Simulation summary

amorphous In-Ga-Zn oxide (In:Ga:Zn = 3:2:1), O atom (bonded to 1 In, 1 Ga and 1 Zn; 3.94 Å from the defect) at an O vacancy holding one H (charge -1; as H on metal; the missing O was bonded to 1 In, 1 Ga and 1 Zn; nearest metals Zn at 1.9 Å, Ga at 1.9 Å, In at 2.2 Å, Ga at 3.2 Å and In at 3.7 Å) by LAK on r2SCAN geometries (remark: such values missed their lab check; a learned potential made the glass; metals trap two of the electrons, and in HSE06 such forms are almost never as stable as charge +1) => ¹⁷O NMR quadrupolar coupling parameter C_Q 4.44 MHz
amorphous Ga-Zn oxide (Ga:Zn = 5:1), O atom (bonded to 3 Ga; 3.63 Å from the defect) at an O vacancy (charge +2; the missing O was bonded to 4 Ga; nearest metals Ga at 2.0 Å, Ga at 2.1 Å, Ga at 2.3 Å, Ga at 2.4 Å and Ga at 3.6 Å) by HSE06 on r2SCAN geometries (remark: such values missed their lab check; a learned potential made the glass) => ¹⁷O NMR quadrupolar coupling parameter C_Q 5.77 MHz
amorphous InGaO_x (In/Ga = 1/5), O atom (bonded to 3 Ga at 1.82 to 1.92 Å) (the lower in coupling of 2 such), non-defective cell, melt-quench realization 8 by LAK on r2SCAN geometries (remark: such values missed their lab check; a learned potential made the glass) => ¹⁷O NMR quadrupolar coupling parameter C_Q 4.55 MHz
non-crystalline In–Ga–Zn oxide with [In]:[Ga]:[Zn] = 1:4:1, O atom (bonded to 2 Ga and 1 Zn at 1.80 to 1.94 Å), non-defective cell, melt-quench realization 6 by r2SCAN with semicore states (remark: such values missed their lab check; a learned potential made the glass) => ¹⁷O NMR quadrupolar coupling parameter C_Q 4.36 MHz